| crystal | space group | case | method | remark | result |
|---|---|---|---|---|---|
| α-Al$_2$O$_3$ | - | substitutional Mg impurity at the Al site next to a substitutional Mg impurity at the Al site, lowest-energy structure taken separately for each charge | HSE06 hybrid DFT | the supercell may bias an open shell's anisotropy; not checked against measurements | thermodynamic transition level ε(0/-1) relative to the valence band maximum at a hydrostatic volumetric strain of -1.5% 0.852 eV; thermodynamic transition level ε(0/-1) relative to the valence band maximum at a hydrostatic volumetric strain of +1.5% 0.868 eV; Fermi level above E$_V$ at which the stable charge state changes between 0 and -1, with -2% biaxial strain in the (001) plane 0.809 eV; Fermi level above E$_V$ at which the stable charge state changes between 0 and -1, with +2% biaxial strain in the (001) plane 0.736 eV; (0/-1) charge transition level above the VBM at -1% strain under uniaxial stress along [100], most favorable defect orientation 0.864 eV; (0/-1) charge transition level above the VBM at +1% strain under uniaxial stress along [100], most favorable defect orientation 0.839 eV |
| monoclinic HfO2 | P21/c | C on O's site next to La on Hf's site, in its lowest form at each charge | HSE06 hybrid DFT | the supercell may bias an open shell's anisotropy; not checked against measurements | thermodynamic transition level ε(0/-1) relative to the valence band maximum at a hydrostatic volumetric strain of -1.5% 3.234 eV; thermodynamic transition level ε(0/-1) relative to the valence band maximum at a hydrostatic volumetric strain of +1.5% 3.278 eV; Fermi level above E$_V$ at which the stable charge state changes between 0 and -1, with +2% biaxial strain in the (001) plane 3.191 eV; thermodynamic transition level ε(0/-1) relative to the valence band maximum, uniaxial stress along [100] giving -1% strain 3.253 eV; thermodynamic transition level ε(0/-1) relative to the valence band maximum, uniaxial stress along [100] giving +1% strain 3.246 eV |
| HfZrO4 | Pc | Ga on Hf's site next to W on Hf's site, an ordered alloy, in its lowest form at each charge | HSE06 hybrid DFT | the supercell may bias an open shell's anisotropy; not checked against measurements | thermodynamic transition level ε(0/-1) relative to the valence band maximum at a hydrostatic volumetric strain of -1.5% 3.866 eV; thermodynamic transition level ε(0/-1) relative to the valence band maximum at a hydrostatic volumetric strain of +1.5% 3.786 eV; Fermi level above E$_V$ at which the stable charge state changes between 0 and -1, with -2% biaxial strain in the (001) plane 3.869 eV; thermodynamic transition level ε(0/-1) relative to the valence band maximum, uniaxial stress along [100] giving -1% strain 3.799 eV; thermodynamic transition level ε(0/-1) relative to the valence band maximum, uniaxial stress along [100] giving +1% strain 3.845 eV |
| wurtzite GaN | P6$_3$mc, hexagonal | substitutional Ca impurity at the Ga site next to a substitutional B impurity at the Ga site, lowest-energy structure taken separately for each charge | HSE06 hybrid DFT | not checked against measurements | thermodynamic transition level ε(0/-1) relative to the valence band maximum at a hydrostatic volumetric strain of -1.5% 1.044 eV; thermodynamic transition level ε(0/-1) relative to the valence band maximum at a hydrostatic volumetric strain of +1.5% 1.148 eV; Fermi level above E$_V$ at which the stable charge state changes between 0 and -1, with +2% biaxial strain in the (001) plane 1.032 eV; (0/-1) charge transition level above the VBM at -1% strain under uniaxial stress along [100], most favorable defect orientation 1.039 eV; (0/-1) charge transition level above the VBM at +1% strain under uniaxial stress along [100], most favorable defect orientation 1.075 eV |